Computed values

Ba3HfTi2O9 (P4/mmm), at 3 GPa by DFT-PBEsol => mean electron effective mass 0.61 electron masses